B2GP-PLYP-D3(BJ)//ωB97X-D3(BJ) run on ionizing electron–WF5(OH) collision producing WF5 + OH⁺ + 2e in the gas phase (remark: not checked against measurements) finished: thermochemical threshold at 0 K = 17.12 eV
CCSD(T)//ωB97X-D3(BJ) run on the gas-phase dissociative electron attachment e⁻ + Hdmpd → CH3C(CH)CH3⁻ + CH3CCH2, parent molecule: 2,4-dimethyl-1,3-pentadiene (remark: not checked against measurements) finished: thermochemical threshold at 0 K = 3.98 eV